First-principles data

[LAK ΔSCF on r²SCAN geometries] Ti3AlC–monoclinic HfO2–Ti3AlC junction with all three layers (001)-oriented, O atom (bonded to 3 Hf at 2.01 to 2.22 Å; 2.9 Å from the defect's centre; 4.8 Å into the monoclinic HfO2(001) from the electrode's outer plane) at Cl on O's site (2.2 Å into the monoclinic HfO2(001) from the electrode's outer plane) in a stack (remark: atoms' shifts narrowly missed their lab check; one small model of the interface; the stack's own moments are left out): O 1s CLS vs. the same atom with the defect absent = -0.26 eV
[HSE06 ΔSCF on r²SCAN geometries] amorphous In-Ga-Zn oxide (In:Ga:Zn = 1:1:4), O atom (neighbours Ga at 1.90 Å (which has 4 O), Ga at 1.93 Å (4 O), Zn at 2.04 Å (4 O), In at 2.33 Å (5 O); 3.16 Å from the defect) at an O vacancy (charge 0; the missing O was bonded to 2 In and 2 Zn; nearest metals In at 1.5 Å, Zn at 1.8 Å, Zn at 2.2 Å, Ga at 3.0 Å and In at 3.1 Å) (remark: not checked against measurements; a learned potential made the glass): O 1s core-level binding energy shift relative to the O average in the defect-free film = 0.73 eV
[HSE06 ΔSCF on r²SCAN geometries] monoclinic ZrO2, Ga_Zr-Nb_Zr complex, charge 0, atom: O with 1 Ga at 2.02 Å, 1 Nb at 2.05 Å and 1 Zr at 2.13 Å, 2.0 Å from the defect (remark: such values missed their lab check): O 1s core-level shift relative to the same site in the perfect crystal = 0.07 eV, O 1s BE shift referenced to the mean over O sites in the pristine host = -0.18 eV
[LAK ΔSCF on r²SCAN geometries] amorphous SiO2 film with TiN(001) top and bottom electrodes and 1.7 × 10¹⁴ cm⁻² of extra oxygen, O atom (bonded to 1 Si at 1.62 Å and 1 Ti at 1.88 Å with an angle of 95°; bonded to the added Ti; 4.0 Å into the amorphous SiO2 from the electrode's outer plane) at Ti on Si's site (2.1 Å into the amorphous SiO2 from the electrode's outer plane) in a stack (remark: atoms' shifts narrowly missed their lab check; one small model of the interface; the shift's zero is unsure by a few tenths of an eV): O 1s core-level shift relative to the mean binding energy 3 to 5.5 Å from the metal in defect-free amorphous SiO2 = -2.27 eV
[r²SCAN ΔSCF] a-InGaZnO (In:Ga:Zn = 2:1:2), O atom (neighbours Ga at 1.83 Å (which has 4 O), Zn at 1.91 Å (4 O), Zn at 1.97 Å (4 O); 3.27 Å from the defect) at an O vacancy holding one H (charge +1; as H on metal; the missing O was bonded to 1 In, 1 Ga and 1 Zn; nearest metals Ga at 1.7 Å, In at 2.3 Å, Zn at 2.4 Å, In at 3.3 Å and Zn at 3.3 Å) (remark: not checked against measurements; a learned potential made the glass; without the cell's charged background, about 0.2 eV higher per unit of positive charge): O 1s core-level binding energy shift relative to the O average in the defect-free film = -0.09 eV
[PBEsol ΔSCF on HSE06 geometries] amorphous Al2O3 on amorphous InGaZn4O7, O atom (bonded to 3 Al at 1.72 to 1.88 Å and 1 Zn at 2.08 Å; 2.4 Å from the defect's centre; 2.0 Å into the amorphous Al2O3 from the interface) at an O vacancy (charge +2; 0.1 Å into the amorphous Al2O3 from the interface) in a stack (remark: atoms' shifts narrowly missed their lab check; one small model of the interface; includes a wider rearrangement of the stack): O 1s CLS vs. the same atom with the defect absent = 0.33 eV, O 1s initial-state shift referenced to the same atom without the defect = 0.31 eV, final-state component of the O 1s CLS vs. the same atom in the defect-free cell = 0.02 eV
[HSE06 ΔSCF on r²SCAN geometries] amorphous Ga-Zn oxide (Ga:Zn = 1:1), O atom (neighbours Ga at 1.83 Å (which has 4 O), Ga at 1.93 Å (4 O), Ga at 1.97 Å (4 O); 2.11 Å from the defect) at an O vacancy (charge +2; the missing O was bonded to 2 Ga and 1 Zn; nearest metals Ga at 1.8 Å, Zn at 2.5 Å, Ga at 2.6 Å, Ga at 2.7 Å and Ga at 3.4 Å) (remark: not checked against measurements; a learned potential made the glass; includes a lasting rearrangement of the glass; without the cell's charged background, about 0.2 eV higher per unit of positive charge): O 1s core-level binding energy shift relative to the O average in the defect-free film = 1.32 eV
[r²SCAN ΔSCF on HSE06 geometries] Si(001)-supported HfO2/SiO2 containing La dopants, O atom (bonded to 2 Si at 1.64 to 1.65 Å with an angle of 144°; 2.0 Å from the defect's centre; 0.1 Å into the Si from the Si/SiO2 interface at the channel's upper face) at a Si dangling bond (backed by two Si and one O) with added F (charge 0; 0.1 Å into the amorphous SiO2 from the Si/SiO2 interface at the channel's upper face) in a stack (remark: atoms' shifts narrowly missed their lab check; one small model of the interface; includes this model's interface dipole): O 1s core-level shift (CLS) referenced to the mean binding energy within the a-SiO2 on the channel's upper side in the absence of the defect = -0.95 eV
[r²SCAN ΔSCF] amorphous Ga-Zn oxide (Ga:Zn = 2:1), O atom (of a hydroxyl; neighbours Ga at 1.92 Å (which has 4 O), Ga at 1.94 Å (5 O); H at 0.990 Å; 0.99 Å from the defect) at interstitial H (charge +1; as a hydroxyl; nearest metals Ga at 2.4 Å, Ga at 2.4 Å, Ga at 2.6 Å, Ga at 2.9 Å and Ga at 2.9 Å) (remark: a learned potential made the glass; includes a lasting rearrangement of the glass; without the cell's charged background, about 0.2 eV higher per unit of positive charge): O 1s core-level binding energy shift relative to the O average in the defect-free film = 1.43 eV
[HSE06 ΔSCF on r²SCAN geometries] Ga-Zn-O in the amorphous phase (Ga:Zn at. ratio 5:1), O atom (of a hydroxyl; neighbours Ga at 1.94 Å (which has 3 O), Ga at 2.03 Å (6 O), Zn at 2.10 Å (5 O); H at 1.019 Å; 1.02 Å from the defect) at interstitial H (charge -1; as a hydroxyl; nearest metals Zn at 2.5 Å, Ga at 2.5 Å, Ga at 2.6 Å, Ga at 2.6 Å and Ga at 2.8 Å) (remark: a learned potential made the glass; metals trap two of the electrons; without the cell's charged background, about 0.2 eV higher per unit of positive charge): O 1s core-level binding energy shift relative to the O average in the defect-free film = 0.48 eV
[PBEsol ΔSCF on HSE06 geometries] amorphous InGaZn4O7 with an amorphous HfO2 overlayer, O atom (bonded to 1 In at 2.00 Å, 1 Hf at 2.00 Å and 1 Zn at 2.04 Å; bonded to the added In; 1.2 Å into the amorphous HfO2 from the interface) at In on Hf's site (charge -1; 0.6 Å into the amorphous HfO2 from the interface) in a stack (remark: atoms' shifts narrowly missed their lab check; one small model of the interface): O 1s CLS vs. the same atom with the defect absent = -0.34 eV, O 1s initial-state shift referenced to the same atom without the defect = -0.26 eV, final-state component of the O 1s CLS vs. the same atom in the defect-free cell = -0.08 eV
[HSE06 ΔSCF on r²SCAN+rVV10 geometries] clean hexagonal La2O3(0001), surface O atom (bonded to 4 La; 0.8 Å below the adsorbate-free surface's top heavy atom) beside reacted HCOOH (split into CHO2 (on La) and H (on O)), 0.83 nm⁻² coverage (remark: its lab check passed, but had no case like this; the substrate's O line converged slowly; other products may be lower; a little less sure, as it converged slowly): O 1s binding energy shift relative to the substrate peak = -0.10 eV